First-principles data

[rev-vdW-DF2] H2O* → OH* + H* on Ru(0001): O-H distance in the transition state (breaking bond) = 1.45 Å, magnitude of the transition state's imaginary frequency (rigid slab) = 1143 cm-1, net Bader charge on the adsorbate in the transition state = -0.37 e, zero-point correction to the forward barrier = -0.21 eV